Ba₂BiF (P4/nmm) / DFT-r2SCAN / cell volume per atom 33.7 Å^3/atom
TaVGeC (P-3m1) / DFT-r2SCAN / density 10.12 g/cm3 / decomposition energy (negative if stable) 38 meV/atom / atomization energy per atom 6.54 eV/atom / density of states at the Fermi energy 0.49 per eV per atom
RbEuO₂ (R-3m) / PBEsol with Hubbard-I f levels / calculated band gap in the Hubbard-I approximation (zero or set by a 4f level) 3.2 eV
KTbO2 (R-3m) / DFT-HSE06 (remark: 4f levels left out) / calculated Eg 5.49 eV
(011) B19 AuCd surface / DFT-r2SCAN / surface energy σ 0.70 J m⁻²
Tl₂WBr₆ (I4/m) / r²SCAN+rVV10 / cell volume per atom 30.1 Å^3/atom
Ba₃In₂P₄ (C2/c) / DFT-PBE / net spin moment 0.00 μ_B/atom
SiAs₂S₅ (P-42₁m) / r²SCAN+D4 / net spin moment 0.00 μ_B/atom
Fe4PdP (P-3m1) / DFT-r2SCAN / cell volume per atom 12.2 Å^3/atom
LiSrVO4 (P21/c), compare: mixture / LDA against the same mixture / formation energy with respect to competing phases (LDA) 20 meV/atom
ZnSnAs2 (Pna21) / DFT-PBE / density 5.28 g/cm3 / decomposition energy (negative if stable) 13 meV/atom / atomization energy per atom 2.73 eV/atom / density of states at the Fermi energy 0.002 per eV per atom; vs experiment: ZnSnAs2 (I-42d): density = 5.53 g/cm³ (298 K, pycnometry)
Li₂EuBe₂Si₂ (R-3m) / r²SCAN+rVV10 / cell volume per atom 16.1 Å^3/atom